DFT results

compound	case	functional	remark	result
pristine Mo(110)	bis(acetylacetonato)dioxomolybdenum adsorbed on a full inhibitor layer of acetic acid (bound by AcOH → C2H3O* + O* + ½ H2; 3.9 per nm²), less one molecule per cell,, in-plane cell area 1.54 nm², pressure of the gas 10 Pa	transition-state theory on r²SCAN+rVV10	not checked against measurements; with estimated vibrations	log10 of the equilibrium site occupancy (fraction of sites) by the intact molecule at 250 °C, neglecting reactions 0.0
bare W(110)	MoOCl4 adsorbed on a full inhibitor layer of 3-hexyne (bound by hexyne → C6H9* + ½ H2; 3.4 per nm²), less one molecule per cell,, 1.48 nm² cell, gas at 10 Pa	transition-state theory on rev-vdW-DF2//r²SCAN+rVV10	not checked against measurements; with estimated vibrations	log10 of the equilibrium site occupancy (fraction of sites) by the intact molecule at 400 °C, neglecting reactions 0.0
amorphous SiO2 surface bearing 4.1 OH groups per nm²	MoO2Br2 adsorbed on a full inhibitor layer of acetic acid (bound by AcOH + OH* → C2H3O2* + H2O; 3.4 per nm²), less one molecule per cell,, in-plane cell area 1.45 nm², pressure of the gas 10 Pa	transition-state theory on ωB97M-V//r²SCAN+rVV10	not checked against measurements; one patch of a glass that a learned potential made; the slab has a lower form; with estimated vibrations	log10 of the equilibrium site occupancy (fraction of sites) by the intact molecule at 400 °C, neglecting reactions -7.0
pristine Ru(0001)	butanethiol adsorbed, in-plane cell area 1.01 nm², pressure of the gas 10 Pa	transition-state theory on r²SCAN+rVV10	-	log10 of the equilibrium site occupancy (fraction of sites) by the intact molecule at 250 °C, neglecting reactions 0.0
a-Si3N4 with 4.3 NH2/nm² and 4.3 NH/nm²	H2 adsorbed on a full inhibitor layer of benzenethiol (bound by PhSH + NH2* → C6H5S* + NH3; 3.4 per nm²), in-plane cell area 1.16 nm², pressure of the gas 10 Pa	transition-state theory on rev-vdW-DF2//r²SCAN+rVV10	r2SCAN+rVV10 missed its lab check on layers' densities and losses; one patch of a glass that a learned potential made; the slab has a lower form	log10 of the equilibrium site occupancy (fraction of sites) by the intact molecule at 250 °C, neglecting reactions -7.7
pristine (100) surface of TiN	bis(ethylbenzene)molybdenum adsorbed on a full inhibitor layer of butylphosphonic acid (bound by BuPO3H2 → PC4H10O3* + ½ H2; 5.6 per nm²), in-plane cell area 1.78 nm², pressure of the gas 10 Pa	transition-state theory on rev-vdW-DF2//r²SCAN+rVV10	not checked against measurements; with estimated vibrations	log10 of the equilibrium site occupancy (fraction of sites) by the intact molecule at 250 °C, neglecting reactions -10.9
amorphous Al2O3 surface bearing 7.2 OH groups per nm²	butyltrihydroxysilane adsorbed, in-plane cell area 1.11 nm², pressure of the gas 10 Pa	transition-state theory on optB88-vdW//r²SCAN+rVV10	not checked against measurements; one patch of a glass that a learned potential made; the slab has a lower form	log10 of the equilibrium site occupancy (fraction of sites) by the intact molecule at 250 °C, neglecting reactions 0.0
amorphous HfO2 with 6.7 OH per nm²	methoxo(methyl)bis(methylcyclopentadienyl)hafnium adsorbed on a full inhibitor layer of butanethiol (bound by BuSH + OH* → C4H9S* + H2O; 3.3 per nm²), less one molecule per cell,, 1.19 nm² cell, gas at 10 Pa	transition-state theory on HSE06-D3(BJ)//r²SCAN+rVV10	not checked against measurements; one patch of a glass that a learned potential made; with estimated vibrations	log10 of the equilibrium site occupancy (fraction of sites) by the intact molecule at 250 °C, neglecting reactions -6.1